Computed values

compound, space group, functional, result
CoRh2F11, Iba2, r2SCAN+U+rVV10, net moment 0.43 μB per atom
Mg6SiO8, #225, r2SCAN, distance to the next valence band 0.00 eV